| compound | symmetry | method | result |
|---|---|---|---|
| Cs3RuOF5 | I4mm, No. 107 | r2SCAN | field gradient Vzz (Ru) 6.41 ×10²¹ V/m²; field gradient's asymmetry (Ru) 0.00; quadrupole coupling size (Ru) 71.3 MHz; highest NQR line (Ru) 21.4 MHz; field gradient Vzz (O) 4.28 ×10²¹ V/m²; field gradient's asymmetry (O) 0.00 |
| Cu2AuSnSe4 | I-42m, No. 121 | r2SCAN | field gradient Vzz (Se) 21.6 ×10²¹ V/m²; field gradient's asymmetry (Se) 0.41 |
| MgCoTeO6 | P312, No. 149 | r2SCAN+U | field gradient Vzz (Mg) -0.30 ×10²¹ V/m²; field gradient's asymmetry (Mg) 0.00; quadrupole coupling size (Mg) 1.46 MHz; highest NQR line (Mg) 0.437 MHz; field gradient Vzz (Co) 13.7 ×10²¹ V/m²; field gradient's asymmetry (Co) 0.01 |
| LaSc3 | Imm2 | r2SCAN | field gradient Vzz (La) -6.93 ×10²¹ V/m²; field gradient's asymmetry (La) 0.94; quadrupole coupling size (La) 34.5 MHz; highest NQR line (La) 6.70 MHz |